Computed values

formula; case; functional; remark; log10 of the rate constant of the reaction from the adsorbed state in s⁻¹ (250 °C)
amorphous Al2O3 with 7.2 OH/nm²; "reaction O-H* + HfCl4 → O-HfCl3* + HCl at a full inhibitor layer of bis(dimethylamino)dimethylsilane (bound by SiMe2(NMe2)2 + H* → SiC4H12N* + C2H7N; 1.8 per nm²), 1.11 nm² periodic slab, gas held at 10 Pa"; transition-state theory on rev-vdW-DF2//r2SCAN+rVV10; "not checked against measurements; a lower path may exist; from a constrained structure, not a true saddle; one patch of a glass that a learned potential made; the slab has a lower form; the top may be a constrained point on the way into the layer; with estimated vibrations"; 4.0
amorphous HfO2 with 6.7 OH per nm²; "reaction [C6H4FN]H* + Hf(NMe2)4 → [C6H4FN]Hf(NMe2)3* + HNMe2 (Hf(NMe2)4 = tetrakis(dimethylamido)hafnium) at a full inhibitor layer of FC6H4NH2 (bound by FC6H4NH2 + OH* → C6H5NF* + H2O; 3.3 per nm²), 1.19 nm² cell, gas at 10 Pa"; transition-state theory on ωB97M-V//r2SCAN+rVV10; "not checked against measurements; an unconfirmed saddle; one patch of a glass that a learned potential made; other bonds change too; with estimated vibrations"; -1.0